First-principles data

crystal  system  functional  remark  equilibrium charge state for E$_{F}$ = E$_{VBM}$ of a-InGa$_{3}$Zn$_{2}$O$_{8}$ [e]  stable charge state with the Fermi level at the conduction band minimum of a-InGa$_{3}$Zn$_{2}$O$_{8}$ [e]
N replacing O near the interface of an amorphous Al$_{2}$O$_{3}$ layer on amorphous InGa$_{3}$Zn$_{2}$O$_{8}$  2.5 Å from interface 1 in a-InGa$_{3}$Zn$_{2}$O$_{8}$, coordinated by 2 Ga and 2 Zn  HSE06  one site in one model; shallow levels aren't counted; includes a wider rearrangement of the stack; a more oxidized form may be more stable  5  -1